[DFT (r2SCAN)] Ca3 O5 Si1 (space group P63mc): net moment = 0.00 μB/atom
[r2SCAN+rVV10] Cd2 Hg1 Te3 (space group Cmc21): net moment = 0.00 μB/atom
[DFT (r2SCAN)] Y3ThN4 (space group Cmmm): net moment = 0.00 μB/atom
[DFT (r2SCAN)] Fe1 Si1 (space group Pm-3m): net moment = 0.00 μB/atom; vs experimental value: Fe1 Si1 (phase not stated): saturation moment per atom = 0.1 μB (5 K, disordered alloy, per Fe atom, magnetisation measurements)
[r2SCAN+rVV10] Au3 Te4 Ti1 (space group P-43m): net moment = 0.00 μB/atom
[r2SCAN+rVV10] Ga1 La1 Te2 (space group P21/m): net moment = 0.00 μB/atom
[DFT (r2SCAN)] Ba2 O6 Se1 Sr1 (space group Fm-3m): net moment = 0.00 μB/atom
[r2SCAN+rVV10] Cs2 I6 Na1 Sc1 (space group Fm-3m): net moment = 0.00 μB/atom
[DFT (r2SCAN)] Au3 Ge1 P7 (space group P21/m): net moment = 0.00 μB/atom
[r2SCAN+rVV10] Ti4Ni2As3 (space group Amm2): net moment = 0.00 μB/atom
[DFT (r2SCAN)] Sr2Pd7ZnP3 (space group I-4m2): net moment = 0.00 μB/atom
[DFT (r2SCAN)] Ca1 O7 Ti2 Zr1 (space group P-1): net moment = 0.00 μB/atom